First-principles data

r²SCAN run on amorphous In-Ga-Zn oxide (In:Ga:Zn = 2:1:2), 13 O atoms (those within 4 Å of the defect) at an O vacancy (charge 0; the missing O was bonded to 2 In and 1 Ga; nearest metals In at 1.5 Å, In at 2.0 Å, Ga at 2.1 Å, Ga at 3.2 Å and Zn at 3.4 Å) (remark: not checked against measurements; a learned potential made the glass) finished: average initial-state O 1s core-level binding energy shift relative to the same atoms in the defect-free structure = -0.03 eV
r²SCAN run on amorphous ternary oxide containing indium and zinc in a mole ratio of 2 to 1, 12 O atoms (those within 4 Å of the defect) at an O vacancy (charge +2; the missing O was bonded to 3 In; nearest metals In at 2.3 Å, In at 2.7 Å, In at 2.8 Å, Zn at 2.9 Å and Zn at 3.0 Å) (remark: not checked against measurements; a learned potential made the glass; includes a lasting rearrangement of the glass; without the cell's charged background, about 0.2 eV higher per unit of positive charge) finished: average initial-state O 1s core-level binding energy shift relative to the same atoms in the defect-free structure = 0.28 eV
r²SCAN run on amorphous Ga-Zn oxide (Ga:Zn = 5:1), 18 O atoms (those within 4 Å of the defect) at an O vacancy with one H 2.9 Å away (charge -1; as H on metal; the missing O was bonded to 3 Ga; the metals nearest to the vacant site are Ga at 1.6 Å, Ga at 1.6 Å, Ga at 2.1 Å, Ga at 3.4 Å and Ga at 3.4 Å) (remark: not checked against measurements; a learned potential made the glass; metals trap two of the electrons; without the cell's charged background, about 0.2 eV higher per unit of positive charge) finished: average initial-state O 1s core-level binding energy shift relative to the same atoms in the defect-free structure = -0.08 eV
r²SCAN run on non-crystalline In–Ga–Zn oxide with [In]:[Ga]:[Zn] = 3:1:1, 17 O atoms (those within 4 Å of the defect) at an O vacancy with one H 2.7 Å away (charge -1; as H on metal; the missing O was bonded to 2 In and 1 Ga; the metals nearest to the vacant site are In at 1.5 Å, Ga at 1.7 Å, In at 2.9 Å, Zn at 3.2 Å and In at 3.3 Å) (remark: not checked against measurements; a learned potential made the glass; metals trap two of the electrons, and in HSE06 such forms are almost never as stable as charge +1; includes a lasting rearrangement of the glass; without the cell's charged background, about 0.2 eV higher per unit of positive charge) finished: average initial-state O 1s core-level binding energy shift relative to the same atoms in the defect-free structure = -0.08 eV
r²SCAN run on amorphous ternary oxide containing indium and gallium in a mole ratio of 1 to 5, 11 O atoms (those within 4 Å of the defect) at an O vacancy (charge +2; the missing O was bonded to 1 In and 2 Ga; nearest metals Ga at 2.1 Å, Ga at 2.4 Å, In at 2.5 Å, Ga at 3.6 Å and Ga at 3.6 Å) (remark: not checked against measurements; a learned potential made the glass; includes a lasting rearrangement of the glass; without the cell's charged background, about 0.2 eV higher per unit of positive charge) finished: average initial-state O 1s core-level binding energy shift relative to the same atoms in the defect-free structure = 0.17 eV
r²SCAN run on amorphous In-Ga-Zn oxide (In:Ga:Zn = 2:1:3), 17 O atoms (those within 4 Å of the defect) at an O vacancy holding two H (charge 0; as two H on metals; the missing O was bonded to 1 Ga and 3 Zn; nearest metals Zn at 1.9 Å, Zn at 2.0 Å, Zn at 2.5 Å, Ga at 3.2 Å and Zn at 3.3 Å) (remark: not checked against measurements; a learned potential made the glass) finished: average initial-state O 1s core-level binding energy shift relative to the same atoms in the defect-free structure = -0.01 eV
r²SCAN run on non-crystalline In–Ga–Zn oxide with [In]:[Ga]:[Zn] = 1:4:1, 12 non-hydroxyl O atoms (those within 4 Å of the defect) at interstitial H (charge -1; as a hydroxyl; nearest metals Ga at 2.4 Å, Zn at 2.5 Å, Ga at 2.8 Å, In at 2.8 Å and Zn at 3.0 Å) (remark: not checked against measurements; a learned potential made the glass; metals trap two of the electrons, and in HSE06 such forms are almost never as stable as charge +1; without the cell's charged background, about 0.2 eV higher per unit of positive charge) finished: average initial-state O 1s core-level binding energy shift relative to the same atoms in the defect-free structure = -0.01 eV
r²SCAN run on amorphous ternary oxide containing indium and zinc in a mole ratio of 1 to 2, 13 O atoms (those within 4 Å of the defect) at an O vacancy (charge 0; the missing O was bonded to 5 Zn; nearest metals Zn at 1.7 Å, Zn at 1.8 Å, Zn at 2.0 Å, Zn at 2.1 Å and Zn at 2.5 Å) (remark: not checked against measurements; a learned potential made the glass; it may ionize in a larger cell) finished: average initial-state O 1s core-level binding energy shift relative to the same atoms in the defect-free structure = -0.05 eV
r²SCAN run on amorphous In2O3 (a-In2O3), 12 O atoms (those within 4 Å of the defect) at an O vacancy holding two H (charge 0; as two H on metals; the missing O was bonded to 4 In; nearest metals In at 2.0 Å, In at 2.2 Å, In at 2.3 Å, In at 2.4 Å and In at 3.3 Å) (remark: not checked against measurements; a learned potential made the glass) finished: average initial-state O 1s core-level binding energy shift relative to the same atoms in the defect-free structure = 0.00 eV
r²SCAN run on amorphous Ga-Zn oxide (Ga:Zn = 1:1), 10 non-hydroxyl O atoms (those within 4 Å of the defect) at interstitial H (charge +1; as a hydroxyl; nearest metals Zn at 2.4 Å, Zn at 2.4 Å, Zn at 2.4 Å, Zn at 2.7 Å and Ga at 2.7 Å) (remark: not checked against measurements; a learned potential made the glass; without the cell's charged background, about 0.2 eV higher per unit of positive charge) finished: average initial-state O 1s core-level binding energy shift relative to the same atoms in the defect-free structure = 0.00 eV
r²SCAN run on amorphous ternary oxide containing indium and gallium in a mole ratio of 2 to 1, 18 O atoms (those within 4 Å of the defect) at an O vacancy holding two H (charge 0; as two H on metals; the missing O was bonded to 2 In and 1 Ga; nearest metals Ga at 1.9 Å, In at 2.0 Å, In at 2.1 Å, In at 3.4 Å and In at 3.8 Å) (remark: not checked against measurements; a learned potential made the glass; the structure isn't a minimum in HSE06; includes a lasting rearrangement of the glass) finished: average initial-state O 1s core-level binding energy shift relative to the same atoms in the defect-free structure = -0.11 eV
r²SCAN run on non-crystalline In–Ga–Zn oxide with [In]:[Ga]:[Zn] = 1:1:2, 15 non-hydroxyl O atoms (those within 4 Å of the defect) at interstitial H (charge +1; as a hydroxyl; nearest metals Zn at 2.3 Å, Zn at 2.4 Å, Ga at 2.8 Å, Zn at 3.1 Å and Ga at 3.2 Å) (remark: not checked against measurements; a learned potential made the glass; without the cell's charged background, about 0.2 eV higher per unit of positive charge) finished: average initial-state O 1s core-level binding energy shift relative to the same atoms in the defect-free structure = 0.16 eV